First-principles data

Task: estimate the ωB97M-V//ωB97X-D3(BJ) result for gaseous SbHMe (name: hydrido(methyl)antimony).
Answer: Sb 5p contribution to the orbital occupied by the extra electron at the optimized anion geometry 97 % and rms radius of the anion orbital holding the extra electron after geometry relaxation 2.0 Å

Task: estimate the optB88-vdW//rev-vdW-DF2 result for cyclo[CH(SiCl3)CHCHCHCH](ads) → cyclo[CH(SiCl2)CHCHCHCH](ads) + Cl(ads) over Si-terminated Mo3Si (110) (remark: the same calculation in rev-vdW-DF2 missed its lab check; DFT didn't follow the whole path).
Answer: energy barrier for the surface reaction from the adsorbed initial state 0.67 eV and transition-state energy referenced to the vapor-phase reactant -0.22 eV